| Formula | Symmetry | Functional | Remark | ΔH_f [eV per atom] |
|---|---|---|---|---|
| HfFe5 | F-43m | HSE06 | - | -0.1 |
| monoclinic TaWS₂Se₂ | Cm | PET-MAD-S 1.6 (machine-learned potential) | doubtful: it includes the strain energy of another functional's geometry | -0.9 |
| Lu4SnGe3O14 | R-3m | PBEsol | - | -2.7 |
| tetragonal Ca₅Ag₄Zn | P4/mmm | optB88-vdW | doubtful: it includes the strain energy of another functional's geometry | -0.4 |